Computed values

r2SCAN gives Y4Sc3(101) in #139 (film thickness 6.8 Å) an E_vac − E_F of 3.13 eV.
PBEsol gives the point defect Ni(Mn) in lanthanum manganite (LaMnO3) in #62 (substituted fraction x = 1/8) (remark: doubtful: the moment doesn't fit the electron count, so bands are partly filled on this k-mesh) a total spin moment per cell of 27.52 μB and a maximum site-projected spin moment of 3.272 μB.
r2SCAN predicts that a (100)-oriented film of molybdenum monoboride (MoB) (approx. thickness 8 Å, W instead of the outermost Mo) has a density of states within about 0.2 eV of the Fermi energy of 0.525 states/eV per atom.
PBEsol gives CoPdNi4 in Cmmm a bulk modulus B of 224 GPa.
SOGGA predicts that Zr5C2N3(110) in #139 (film thickness 6.9 Å) has a density of states within about 0.2 eV of the Fermi energy of 0.275 states/eV per atom.
HSEsol predicts that a (010)-oriented film of ordered Cd0.8Zn0.2S (approximately 10 Å thick, {110} in cubic notation, with oxygen replacing the outermost sulfur) has an ionisation energy of 6.07 eV.
r2SCAN predicts that the point defect Cd(Zn) in HfZnAl2 in #123 (substituted fraction x = 1/8) has a unit cell dimension a of 4.067 Å, a lattice parameter c of 4.002 Å, a mean distance between the dopant and its 12 nearest neighbours of 2.902 Å and a relative change in volume per atom of 1.288 %.
HSE06 gives ordered AlP0.5As0.5(11-20) in #166 (film thickness 5.4 Å) a computed band gap of 0.00 eV.
LDA predicts that the (110) facet of bismuth niobate (BiNbO4) in #36 (film thickness 11.3 Å) (remark: doubtful: it includes the strain energy of another functional's geometry) has a surface energy per unit area of 0.73 J/m2.
rev-vdW-DF2 gives the neutral point defect W(Sn) (next to 5 S and 1 Se) in WSn3S5Se3 in #8 (24-atom cell, chemical potentials of the pure elements) (remark: doubtful: it includes the strain energy of another functional's geometry) an energy of formation of -0.85 eV.
r2SCAN predicts that the neutral point defect In(Al) in ordered In0.25Ga0.5Al0.25Sb in #115 (32-atom cell, chemical potentials of the pure elements) has an energy of formation of 0.11 eV.
r2SCAN predicts that KAgF4 in I4/mcm has a computed highest occupied to lowest unoccupied eigenvalue gap of 2.202 eV.
B1WC predicts that Cd3ZnHgSeTe4 in Pm has a computed band gap of 1.04 eV.
r2SCAN predicts that a (001)-oriented film of Ca3Mg2In2 (film thickness ~10 Å, plane indexed on the ordered lattice, Li replacing the outermost Ca atoms) has a density of states within about 0.2 eV of the Fermi energy of 0.598 states/eV per atom.
HSE06 predicts that La4AsN3 in #221 has a computed band gap of 0.16 eV.
HSE06+D3(BJ) predicts that NbMo2S2Se4 in #8 has a computed band gap of 0.00 eV.
r2SCAN+SOC predicts that Pd8Te in #139 has a density of states within about 0.2 eV of the Fermi energy of 0.971 states/eV per atom.
PBEsol predicts that V2PtSi2 in #127 has an elastic tensor component C33 of 238.6 GPa, an elastic tensor component C44 of 139.0 GPa, a ν_H of 0.281, a longitudinal wave velocity of the polycrystalline aggregate of 6.283 km s⁻¹, a transverse wave speed c_T in a polycrystalline solid of 3.465 km s⁻¹ and a Debye characteristic temperature from elastic data of 486.1 K.
r2SCAN predicts that the point defect Mn(Zn) in LiNbO3-type zinc metagermanate (substituted fraction x = 1/8) has a total spin moment per cell of 5 μB and a maximum site-projected spin moment of 4.245 μB.
r2SCAN+D3(BJ) predicts that the point defect Se(S) (site 3 of 5) in a sheet of ordered Hf0.6Ti0.4S2 (substituted fraction x = 1/20) has an electron affinity χ of 5.60 eV.
PET-OMat-S (machine-learned potential) predicts that Au2SnSb2(11-20) in #166 (film thickness 8.2 Å) has a surface energy per unit area of 0.46 J/m2.
HSE06+D3(BJ) predicts that As substituting for S (next to 1 Mo and 2 Re) in NbMo2ReS8 in Pmm2 (1 in 16) has a density of states within about 0.4 eV of the Fermi energy of 0.146 states/eV per atom.
MS0 gives Hf substituting for In (11-fold site) in Pt2In3 in P-3m1 (5.56% Hf) a density of states within about 0.4 eV of the Fermi energy of 0.247 states/eV per atom.
HSE06 predicts that the point defect Pd(Ca) in B1 quicklime (substituted fraction x = 1/16) (remark: doubtful) has a computed largest eigenvalue gap in the neighborhood of the Fermi level of 2.745 eV. When undoped CaO (Fm-3m) is measured, the band gap is 6.9 eV (direct, from optical data).